First-principles data

When Ga_{Co} in L21 MnCo₂Sn (x_Ga = 12.5%) is calculated with DFT-PBEsol, the unit-cell edge length a is 5.970 angstrom, the avg. dopant–NN distance (8 neighbors) is 2.632 angstrom and the relative variation of the volume per atom is 3.570 %.
When the (110) surface of Pb₂Sn₂SSe₃ (P4mm) (d_slab = 14.9 Å) is calculated with DFT-PBEsol, the valence band maximum below the vacuum level is 4.1 eV.